Computed values

| formula | method | γ_int [J m⁻²] |
|---|---|---|
| film of TaC on In2AsP(110) | r2SCAN | 1.26 |